r2SCAN+rVV10 predicts that (V, N) co-doped rutile TiO₂ with 1 V replacing Ti and 1 N replacing O in 16 formula units (stress-free Cm structure, most stable atomic arrangement found, ideal rutile cell setting (a ≤ b)) (remark: not checked against measurements) has a lattice constant a of 4.588 Å, a lattice constant b of 4.588 Å, a lattice constant c of 2.949 Å, a volume per formula unit of 31.03 Å³ and a largest deviation of a cell angle from 90° of 0.3 degrees.
rev-vdW-DF2 on r2SCAN+rVV10 geometries gives the reaction Si-O + HBr → Si-Br + H-O of one molecule with one Si-O bond in amorphous Si₄₀O₇₀ (SiOₓ, x = 1.75) (at one Si–O bond (1.65 Å) chosen for its low-lying transition state, where the attacked Si has 3 O and 1 Si neighbors and the leaving O has 2 Si neighbors and a bond angle of 135°) (remark: the same calculation in r2SCAN+rVV10 missed its lab check on reaction energies; the glass is a bond-switching model) a reaction energy (from the free gas and the empty glass, negative if favourable) of -0.16 eV.
LAK on r2SCAN geometries gives an O atom (bonded to 2 In and 2 Ga at 1.86 to 2.62 Å) in amorphous ternary oxide containing indium and gallium in a mole ratio of 1 to 2 (pristine, quenched model 3) (remark: such values missed their lab check; a learned potential made the glass) a quadrupole coupling C_Q of ¹⁷O of -2.56 MHz.
PBE0-D3(BJ)/SMD//B3LYP-D4 with no outer waters gives the aqueous conversion of [Te(C2H3O2)(OH)3(H2O)] (distorted square pyramidal, singlet, ligand bound by 1 carboxyl O) to [Te(C2H3O2)(OH)3] (seesaw, singlet, ligand bound by 1 carboxyl O) (balanced by liquid water; ligand, in any protonation state: acetate) (remark: not checked against measurements) a standard Gibbs energy change at 25 °C of -5.6 kJ/mol.
DD-r2SCAN gives Ba on Hf's site next to Ta on Hf's site in monoclinic HfO2 in P21/c (in its lowest form at each charge) (remark: not checked against measurements) a lowest principal value of the elastic dipole (positive if it expands the crystal) (charge -1, Fermi level at the valence band top) of 13.5 eV, a middle principal value of the elastic dipole (positive if it expands the crystal) (charge -1, Fermi level at the valence band top) of 23.3 eV and a highest principal value of the elastic dipole (positive if it expands the crystal) (charge -1, Fermi level at the valence band top) of 33.6 eV.
HSE06 gives the C_N–v_Al pair in w-AlN (spin-polarized, total moment 0 μB at charge state 0 and 1 μB at charge state -1, not the lowest-energy structure but a metastable one at charge state -1) (remark: it has rearranged away from the named sites; one charge is never the lowest (negative U); the same atoms are lower as another defect; such values missed their lab check) an emission width at 0 K (hole capture at charge -1) of 0.64 eV.
r2SCAN+rVV10 predicts that a surface O atom (bonded to 2 Ga, and to Al of the adsorbate; 1.8 Å below the adsorbate-free surface's top heavy atom) beside the adsorbed product of the step O-H* + AlCl3 → O-AlCl2* + HCl on (010)-oriented β-Ga₂O₃ with a hydroxylated surface (terminal OH: 5.8 × 10¹⁴ cm⁻², bridging OH: 5.8 × 10¹⁴ cm⁻²) (adsorbed at a surface density of 0.73 × 10¹⁴ per cm²) (remark: the product may have lower forms) has a shortest bond length O-Ga of 1.81 Å, a longest bond length O-Ga of 1.93 Å and a bond length O-Al (to the adsorbate) of 1.82 Å.
rev-vdW-DF2 gives SiH₂CH₃* on Si-terminated Mo₃Si(110) precovered by N(CH₃)₂* at 3.7 nm⁻² (slab area 1.35 × 10⁻¹⁴ cm² per cell) (remark: this method missed its lab check on clean surfaces; the layer rearranges into a higher form than its reference, and a lower one may exist; the search may have missed a lower arrangement of the layer) a formation energy (against CH4(g), SiH4(g) and H2(g)) of -0.66 eV and a change in adsorption energy from the clean surface (positive if weaker) of 0.41 eV.
rev-vdW-DF2 on r2SCAN+rVV10 geometries gives one O atom on free-standing graphene with a single C vacancy whose 3 rim atoms are replaced by N (remark: barely checked against measurements) a binding energy (at its deepest site, against the free atom, positive if bound) of 3.30 eV, an energy relative to ½ O2 (at its deepest site) of -0.23 eV and an energy relative to an adatom on the pristine sheet (at its deepest site) of -1.12 eV.
r2SCAN gives Hf in P6₃/mmc, no. 194 (pure shear stress on the (0001) plane in the [21̄1̄0] direction) a true shear stress (at 19.2% shear strain) of 6.77 GPa and a true shear stress (at 21% shear strain) of 6.45 GPa.
RPBE//rev-vdW-DF2 predicts that the reaction Hf(CH3O)(MeCp)2(CH3)(g) + 1/3 Si3H8(g) → HfSi(s) + 2 cyclo[C(CH2)CHCHCHCH](g) + HCHO(g) + 7/3 H2(g) + CH4(g) (remark: this method missed its lab check, putting depositions too far uphill) has an electronic reaction energy of 3.92 eV, a reaction free energy with each gas at 1 bar (200 °C) of 0.26 eV, a reaction free energy with each gas at 1 bar (300 °C) of -0.39 eV and a reaction free energy with each gas at 1 bar (400 °C) of -1.04 eV.
HSE06 gives the Hf_Si–Oᵢ pair in beta-Si₃N₄ (spin-polarized, total moment 1 μB at charge state -1 and 0 μB at charge state -2, not the lowest-energy structure but a metastable one at charge state -2) (remark: one charge is never the lowest (negative U); such barriers missed their lab check, and real ones can be far lower) a classical capture barrier from the configuration-coordinate curves (electron capture at charge -1) of 0.51 eV, a Marcus capture barrier (electron capture at charge -1) of 0.79 eV and a Marcus capture barrier (hole capture at charge -2) of 0.16 eV.
r2SCAN-D4/SMD//B3LYP-D4 predicts that the aqueous SiH₂(GeH₃)-GeH₃ + F⁻ reaction (Si–Ge cleavage, SiGe cluster model) (6 additional explicit H₂O, etchant at 1 mol L⁻¹, associative reaction path) (remark: this method missed its lab check; the change with temperature is unreliable; ωB97M-V's barriers for Ge and SiGe are far above those from measured etch rates) has a log10 of the Eyring rate per bond in s⁻¹ (80 °C, 1 mol/L of etchant) of 0.3.
HSE06-D3(BJ)//r2SCAN+rVV10 predicts that the reaction O-H* + Sn(OMe)4 → O-Sn(OMe)3* + MeOH (first ligand exchange) on hydroxylated α-Al₂O₃(0001) surface with 15.3 nm⁻² of bridging OH (simulation box cross-sectional area: 1.37 nm2) (remark: not checked against measurements) has an adsorption energy before reaction (negative if bound) of -2.07 eV, a reaction energy (from the separated reactants to the separated products) of -1.40 eV, a reaction energy (from the separated reactants to the separated products, at the best site found) of -2.03 eV, a reaction energy (from the separated reactants to the adsorbed products, before desorption) of -2.05 eV and a desorption energy of the gaseous product of 0.65 eV.
rev-vdW-DF2 gives AlH(CH₃) adsorbed on the mixed aluminum/scandium-terminated (111) face of Al₃Sc already covered with 4.3 N(CH₃)₂ species per square nanometer (slab area 1.16 × 10⁻¹⁴ cm² per cell) (remark: this method missed its lab check on clean surfaces; the layer rearranges into a higher form than its reference, and a lower one may exist) a formation energy (against Al(s) and CH4(g)) of -0.47 eV.
RPBE//rev-vdW-DF2 predicts that dissociation of adsorbed RuF₅ into RuF₄* and F* on Al-terminated RuAl(100) bearing 5.6 CH₃ per nm² (slab area 1.07 × 10⁻¹⁴ cm² per cell) (remark: the layer rearranges into a higher form than its reference, and a lower one may exist; any barrier to entering the layer is left out) has an energy of the transition state relative to the gas-phase reactant of -4.93 eV.